formula & symmetry & case & method & remark & isotropic hyperfine coupling constant of ¹⁷⁷Hf [MHz] & ¹⁷⁷Hf anisotropic hyperfine parameter b (A∥ = a + 2b) [MHz] \\
\hline
monoclinic hafnium dioxide & P2$_1$/c, No. 14 & defect pair of a vacant O site and a F-on-O substitution (Va$_\text{O}$–F$_\text{O}$), charge -2, spin 1/2, on the O site with 4 Hf at a mean 2.20 Å and the O site with 3 Hf at a mean 2.08 Å, about C1 symmetry, nucleus: Hf with 6 O at 2.06 to 2.27 Å, 3.3 Å from the atom with the most spin & DD-PBE0 on HSE06 geometries & hardly checked against measurements for such a metal; the orbital term is left out, and may be large; the isotropic part lacks core polarization & -18.5 & -3.01 \\